Calculated properties

amorphous phase of Al2SiO5, reaction Al-O + NH3 → Al-NH2 + H-O of one molecule with one Al-O bond, one site picked for a low TS, d(Al–O) = 1.7 Å, CN(attacked Al) = 4 O, CN(leaving O) = 2 Al, θ(Al–O–Al) = 126°, pre-reactive complex
functional: r2SCAN+rVV10
remark: a learned potential made the glass; other bonds change too
distance from the attacked Al to the leaving O: 1.72 Å
distance from the attacked Al to the molecule's N: 3.16 Å
distance from the molecule's N to the transferred H: 1.03 Å
distance from the leaving O to the transferred H: 1.85 Å